How well do first-principles methods describe zinc-blende ZnS?

### Electron mobility at 300 K
| source | value | notes |
|---|---|---|
| PBEsol on HSE06 bands+SOC | 459.4 cm²/(V s) | calculated |
| measured | 165 cm²/(V s) | zincblende, 300 K, intrinsic |

### Shear modulus
| source | value | notes |
|---|---|---|
| BEEF-vdW | 32.8 GPa | calculated |
| HSE06 | 34.8 GPa | calculated |
| vdW-DF3-opt2 | 33.3 GPa | calculated |
| r²SCAN+D3 | 35.8 GPa | calculated |
| optB88-vdW | 30.7 GPa | calculated |
| LDA | 37 GPa | calculated |
| r2SCAN | 36 GPa | calculated |
| MS2 | 35.1 GPa | calculated |
| vdW-DF2 | 30.1 GPa | calculated |
| r²SCAN0 | 36.2 GPa | calculated |
| PBE | 32.92 GPa | calculated |
| PBEsol | 34.55 GPa | calculated |
| PBE0 | 35.1 GPa | calculated |
| RPBE | 32 GPa | calculated |
| measured | 32.3 GPa | sphalerite, isotropic polycrystal average |
| measured | 33 GPa | cubic, 293 K, polycrystal average from single-crystal data |